Ag at an Ti site in a-TiSi (mean over sites) was studied in RPBE on r2SCAN geometries (remark: not checked against measurements; a learned potential made the glass; some hops differ from the host atom's; only 2 sites gave a value; sites were chosen for an easy hop of the host's atom), where its activation energy of the vacancy hop relative to Ti's own (barrier difference less binding) equals -0.69 eV.
Ru at an Ti site in a-TiN (mean over sites) was studied in RPBE on r2SCAN geometries (remark: not checked against measurements; a learned potential made the glass; the electronic state varies in some hops; only 2 sites gave a value; sites were chosen for an easy hop of the host's atom), where its activation energy of the vacancy hop relative to Ti's own (barrier difference less binding) equals 0.33 eV.
Within PBEsol on r2SCAN geometries, Rh at an Ti site in a-Ti42Si8N50 (mean over sites) (remark: not checked against measurements; a learned potential made the glass; some hops don't start from their lowest state; some hops differ from the host atom's; other atoms move most in some hops; sites were chosen for an easy hop of the host's atom) is found to have an activation energy of the vacancy hop relative to Ti's own (barrier difference less binding) of 0.18 eV.
Ag on Ti's site in amorphous Ti47N33O20 (mean over sites) was studied in RPBE on r2SCAN geometries (remark: not checked against measurements; a learned potential made the glass; some hops don't start from their lowest state; some hops differ from the host atom's; only 2 sites gave a value; sites were chosen for an easy hop of the host's atom), where its activation energy of the vacancy hop relative to Ti's own (barrier difference less binding) equals -0.39 eV.
In at an Ti site in a-Ti42C17N41 (mean over sites) was studied in r²SCAN (remark: not checked against measurements; a learned potential made the glass; some hops differ from the host atom's; some hops end in hardly any well; sites were chosen for an easy hop of the host's atom), where its activation energy of the vacancy hop relative to Ti's own (barrier difference less binding) equals -1.62 eV.
Within PBEsol on r2SCAN geometries, Na on Ti's site in amorphous Ti42Si8N50 (mean over sites) (remark: not checked against measurements; a learned potential made the glass; other atoms move most in some hops; some hops don't start from their lowest state; only 2 sites gave a value; sites were chosen for an easy hop of the host's atom) is found to have an activation energy of the vacancy hop relative to Ti's own (barrier difference less binding) of -0.29 eV.
Within RPBE on r2SCAN geometries, Au at an Ti site in a-TiN (mean over sites) (remark: not checked against measurements; a learned potential made the glass; some hops differ from the host atom's; other atoms move most in some hops; some hops don't start from their lowest state; sites were chosen for an easy hop of the host's atom) is found to have an activation energy of the vacancy hop relative to Ti's own (barrier difference less binding) of -0.95 eV.
Y at an Ti site in a-Ti42C17N41 (mean over sites) was studied in RPBE on r2SCAN geometries (remark: not checked against measurements; a learned potential made the glass; some hops differ from the host atom's; some hops end in hardly any well; sites were chosen for an easy hop of the host's atom), where its activation energy of the vacancy hop relative to Ti's own (barrier difference less binding) equals -1.59 eV.
Si at an Ti site in a-Ti42C17N41 (mean over sites) was studied in PBEsol on r2SCAN geometries (remark: not checked against measurements; a learned potential made the glass; some hops end in hardly any well; some hops differ from the host atom's; sites were chosen for an easy hop of the host's atom), where its activation energy of the vacancy hop relative to Ti's own (barrier difference less binding) equals -0.42 eV.
Within r²SCAN, Al at an Ti site in a-TiSi (mean over sites) (remark: not checked against measurements; a learned potential made the glass; some hops end in hardly any well; some hops differ from the host atom's; sites were chosen for an easy hop of the host's atom) is found to have an activation energy of the vacancy hop relative to Ti's own (barrier difference less binding) of -0.62 eV.
Ir at an Ti site in a-Ru50Ti50 (mean over sites) was studied in PBEsol on r2SCAN geometries (remark: the same calculation in r2SCAN missed its lab check; a learned potential made the glass; only 1 site gave a value; sites were chosen for an easy hop of the host's atom), where its activation energy of the vacancy hop relative to Ti's own (barrier difference less binding) equals 0.50 eV.